Compound & Symmetry & System & Method & Remark & Result & expt. \\
\hline
Ba2Ga2Ir5 & R-3m & - & r2SCAN & - & shear elastic modulus 62 GPa; tensile modulus 164 GPa & - \\
Tl4RhRu3O14 & Pmna & - & r2SCAN & - & volume 12.1 A^3/atom & - \\
Be2HgTe3 & I-4m2 & - & r²SCAN+rVV10 & - & bulk modulus B0 54 GPa & - \\
Be2C & Fm-3m & - & QSGW & - & calculated bandgap energy 2.61 eV & - \\
HgMo7N28Si14 & P-6 & - & r2SCAN & - & calculated bandgap energy 1.87 eV & - \\
Al3Co4Fe2Ni & R-3m & - & r2SCAN & - & shear elastic modulus 117 GPa; tensile modulus 292 GPa & - \\
TaNi2SbTe2 & P21/m & - & r²SCAN+rVV10 & - & net spin moment 0.00 μ_B/atom & - \\
C3GaNSi3 & Pm & - & r2SCAN & - & donor level depth EC − ED (hydrogenic model) 62.0 meV; aB* of a hydrogen-like donor 11.4 angstrom; effective static dielectric constant seen by a point charge 10.2 & - \\
gadolinium diiodide (GdI2) & P-3m1 & - & r²SCAN+rVV10 & - & maximum on-site magnetic moment 7.26 Bohr magnetons; magnetic polarization J 0.00 T; magnitude of the spin polarization at the Fermi level 0.00 %; energy gain of the FM state over the most stable alternative spin configuration -15 meV per magnetic atom & GdI2 (P63/mmc): saturation moment per atom = 2.44 μB (bulk) \\
N3Nb2 & P-4m2 & (100) facet & r2SCAN & - & specific surface energy 1.73 J m⁻² & - \\
Al6Ga2Li2Na2Ru7 & I4/mmm & - & r²SCAN+rVV10 & - & volume 15.4 A^3/atom & - \\
Na4P2Se6 & P-1 & - & r²SCAN+rVV10 & - & volume 26.0 A^3/atom & - \\
NaBaBiWO6 & P21/m & - & r2SCAN & - & ρ_calc 6.89 g/cm^3; cohesive energy (E_coh) 5.31 eV/atom & - \\
AcRaS2 & R-3m & (10-17) facet & PBEsol & - & E_vac − EF 2.40 eV & - \\
ClISn & Pca21 & (010) facet, another termination & r²SCAN+rVV10 & - & specific surface energy 0.23 J m⁻² & - \\
Ta13C12Sb & R-3m & - & r2SCAN & - & Wulff-averaged surface energy 0.88 J m⁻²; fraction of the Wulff shape covered by the predominant {hkl} family 76 %; flatness of the equilibrium crystal habit 6.01; elongation of the equilibrium crystal shape 1; Wadell sphericity of the Wulff polyhedron 0.55; formation energy of a 5 nm nanoparticle -0.495 eV/atom & - \\
HgNb7S16 & P2/c & (10-2) surface & r²SCAN+rVV10 & - & E_vac − EF 5.75 eV & - \\
Th2Pt2In & P4/mbm & (201) surface & r2SCAN & on (201), nearest to Pt and Th & E_ads(dissociated CH4, adjacent fragments, r2SCAN) 0.44 eV & - \\
Ni9Al6Si10 & R-3m & neutral Ni vacancy & r2SCAN & - & net magnetic moment of the vacancy supercell relative to the pristine supercell 0.00 Bohr magnetons & - \\
CeMgN6Zr3 & Cmc21 & - & r2SCAN & - & ρ_calc 6.25 g/cm^3; E_compound − E_competing phases 14 meV atom⁻¹; cohesive energy (E_coh) 6.37 eV/atom & - \\
Ge7O16Pb & C2 & non-spin-polarized & HSE06 & - & calculated bandgap energy 4.19 eV & - \\
Li3TlGa2O6 & Pc & - & r²SCAN+rVV10 & - & calculated bandgap energy 1.71 eV & - \\
N2TaTi & P4/mmm & (210) facet & r2SCAN & - & E_vac − EF 3.05 eV & - \\
Ca3Se4Sn & Cmmm & - & HSE06 & - & calculated bandgap energy 2.42 eV & - \\